{"compound": "RbKCd₂As₂", "space_group": "No. 164", "system": "in the RbKCd₂P₂ lattice", "method": "r2SCAN meta-GGA", "mean nearest-neighbour distance [Å]": 2.901, "average of the 3 shortest interatomic distances from the As site [Å]": 2.546}
{"compound": "Sc₂AlN₃", "space_group": "No. 12", "system": "shear strain of +0.75% between the [010] and [100] directions", "method": "HSE06 hybrid DFT", "mean nearest-neighbour distance [Å]": 2.107, "smallest first-neighbour distance of aluminum [Å]": 2.062, "longest center-to-vertex distance in the Al coordination polyhedron [Å]": 2.210}